Computed values

formula  space group  system  functional  remark  result
supported Mg_6 cluster on bare α-Al2O3(0001)  -  prior to any reaction with the substrate  HSE06+D3(BJ)//r2SCAN+rVV10  the same calculation in r2SCAN+rVV10 missed its lab check; the flat form isn't level  energy of the heaped or upright form less the flat-lying form 0.48 eV
isolated neutral H–Cl diatomic system  -  most stable electronic state found, E = 0 for the dissociated atoms  scalar-relativistic Hartree-Fock  not checked against measurements  interaction energy (0.05 Å apart) 3524.9 eV; interaction energy (0.07 Å apart) 2261.7 eV; interaction energy (0.1 Å apart) 1355.4 eV; interaction energy (0.125 Å apart) 956.5 eV; interaction energy (0.15 Å apart) 707.6 eV; interaction energy (0.2 Å apart) 429.1 eV
gaseous MoCl3(OEt)  -  name: trichloro(ethoxo)molybdenum  ωB97X-D3(BJ)  -  Hirshfeld charge on the Mo atom 0.67 e; least positive Hirshfeld charge on one Cl atom -0.20 e; most positive Hirshfeld charge on one Cl atom -0.19 e; Hirshfeld charge on the ethoxo ligand -0.08 e; Hirshfeld spin population on the Mo atom 1.54; lowest Hirshfeld spin population on one Cl atom 0.11
Ir  Fm-3m  free-standing 0.95 nm thick (110) film, 7 atomic layers  PBEsol on rescaled r2SCAN geometries  not checked against measurements  excess energy over the bulk crystal (0 K) 0.621 eV/atom; excess energy per nominal surface area (0 K) 3.35 J/m²
gaseous hexafluorobutadiene (C4F6)  -  C atom (bonded to 2 F and C; one of 2 alike), isolated gas-phase molecule  RPBE ΔSCF on r2SCAN+rVV10 geometries  -  core-level C 1s binding energy (from the vacuum level, calibrated to one measured line) 295.71 eV; core-level C 1s binding-energy shift (relative to C bonded to 4 H in gaseous CH4) 4.87 eV
non-crystalline In-Zn oxide of metal composition In:Zn = 1:5  -  O atom (bonded to 3 Zn; 3.47 Å from the defect) at an O vacancy (charge 0; the missing O was bonded to 1 In and 3 Zn; nearest metals Zn at 1.7 Å, Zn at 1.8 Å, Zn at 2.1 Å, In at 2.2 Å and Zn at 2.9 Å)  LAK on r2SCAN geometries  such values missed their lab check; a learned potential made the glass; it may ionize in a larger cell  quadrupole coupling C_Q of ¹⁷O 3.84 MHz
thermal ALD of TiAl on Al-terminated γ-TiAl(110) from Ti(N(CH3)2)2Cl2, then AlH3(N(CH3)3)  -  doses: 10 Pa for 2 s then 100 Pa for 10 s, with 5 s purges  a mean-field microkinetic model on rev-vdW-DF2 (worse than guessing on published processes)  this model missed its lab check; growth from the precursor alone may be false; the model has no sink for the precursor's carbon, so any that stays limits growth; some by-products' volatility is assumed; saturation is unsure, as dense layers rebuild the surface; no growth of TiAl, with solid TiN favoured; that may be false, as this functional puts deposition too far uphill; not yet steady  net Al growth per cycle (100 °C) 0.012 atoms/nm²; net Ti growth per cycle (100 °C) 0.00 atoms/nm²
BaCu2Ga  R-3m  r2SCAN structure  LAK + Boltzmann transport with a constant mean free path  the same calculation in r2SCAN missed its lab check; so anisotropic that a polycrystal's value can lie far from the mean  ordinary weak-field Hall coefficient at 295 K (negative if electron-like) (field along a) 0.470 ×10⁻¹⁰ m³/C; ordinary weak-field Hall coefficient at 295 K (negative if electron-like) (field along c) 3.85 ×10⁻¹⁰ m³/C; ordinary weak-field Hall coefficient at 295 K (negative if electron-like) (averaged over directions) 1.60 ×10⁻¹⁰ m³/C
Cu  #225  H-N interstitial pair, supercell size: 108 sites  PBEsol on rescaled r2SCAN geometries  not checked against measurements  binding energy (of the most stable configuration found, positive if they attract) 0.006 eV
gas-phase dissociation InH2(NEtMe) → InH(NEtMe) + H  -  -  r2SCAN-D4//ωB97X-D3(BJ)  not checked against measurements  bond dissociation energy at 0 K 2.90 eV
Si  -  complex formed by a substitutional Al impurity and Fe in an interstitial position, charge +1, spin 2, about Cs symmetry, nucleus: Si with 3 Si at 2.35 to 2.40 Å, 1 Al at 2.51 Å and 1 Fe at 2.61 Å, 2.61 Å from the atom with the most spin, mean of 2 alike  PBEsol on HSE06 geometries  the isotropic part lacks core polarization  isotropic ²⁹Si hyperfine coupling a -6.53 MHz; axial ²⁹Si hyperfine coupling b (A∥ = a + 2b) -2.85 MHz
zinc-blende GeSi  -  Al in an interstitial position  HSE06 hybrid DFT  a lower state may be missing; a charge may not be stable; a further charge may be stable; this method missed its lab check  highest stable charge 1 e
non-crystalline In-Ga oxide of metal composition In:Ga = 3:1  -  Ga atom (bonded to 4 O; 3.99 Å from the defect) at an O vacancy holding one H (charge +1; as H on metal; the missing O was bonded to 3 In and 1 Ga; nearest metals Ga at 1.7 Å, In at 2.2 Å, In at 2.5 Å, Ga at 3.3 Å and In at 3.4 Å)  HSE06 on r2SCAN geometries  such values missed their lab check; a learned potential made the glass  quadrupole coupling C_Q of ⁷¹Ga 27.1 MHz
ZrSi  #63  hop of a host Si atom into an adjacent Si vacancy, hop length 2.44 Å, hop vector (0, -0.16, -0.5) in units of the lattice vectors a, b, c  RPBE + a wind-force scattering model  the same calculation in r2SCAN missed its lab check; its sign is often wrong in transition metals  electron-wind coefficient K, the wind's effective charge times the resistivity (negative if pushed along the electron flow) (current along the jump) -95 μΩ cm
gas-phase reaction AlH2(EtCp) → AlH2(CH3) + cyclo[C(CH2)CHCHCHCH]  -  -  CCSD(T)//PBE0-D3(BJ)  not checked against measurements  reaction enthalpy at 298 K 149.5 kJ/mol
polar orthorhombic (Pca21) Hf0.5Zr0.5O2 with Sr on 3.12% of the cation sites and compensating vacancies on 1.56% of the O sites  -  (111) film at 0% biaxial strain, one quasi-random Zr16Hf15SrO63 cell, single domain, axis 1 the long one and 3 along the polarization as counted from fluorite  r2SCAN+rVV10  not checked against measurements  elastic constant C11 375 GPa; elastic constant C22 378 GPa; elastic constant C33 373 GPa; elastic constant C23 123 GPa; elastic constant C13 114 GPa; elastic constant C12 145 GPa